First-principles data

Formula & Space group & Case & Functional & Average lateral strain [%] \\
\hline
NbTaLi$_{2}$O$_{6}$ & R$\bar{3}$ & +3% uniaxial strain along [0001] & PBE & -0.902 \\
FeLa$_{2}$CaO$_{6}$ & R$\bar{3}$ & -0.5% uniaxial strain along [0001] & PBEsol & 0.144 \\
MgCdZn4O6 & P3m1 & +1.5% uniaxial strain along [1-100] & PBEsol & -0.540 \\
AlGa$_{6}$Sb$_{7}$ & R3m & +2.4% uniaxial strain along [0001] & PBE & -0.406 \\
15R-zinc(II) sulfide & - & -1% uniaxial strain along [1-100] & PBE & 0.284 \\
AgCsF$_{3}$ perovskite & - & +2.25% uniaxial strain along [110] & PBE & -1.018 \\
Ga5As2Sb3 & R3m & -3% uniaxial strain along [0001] & PBE & 0.633 \\
AlGaO$_{3}$ & R3m & -2% uniaxial strain along [1-100] & PBE+D3(BJ) & 1.025 \\
NiCo$_{2}$Ir & P3m1 & +0.5% uniaxial strain along [1-100] & PBE & -0.145 \\
LiNbO3-type magnesium metasilicate & - & -3% uniaxial strain along [0001] & PBE & 0.547 \\
WTaS$_{2}$Se$_{2}$ & P3m1 & +0.75% uniaxial strain along [11-20] & PBE+D3(BJ) & -0.134 \\
Zr$_{2}$SeTe$_{3}$ & P3m1 & +2.4% uniaxial strain along [1-100] & rVV10 & -0.685 \\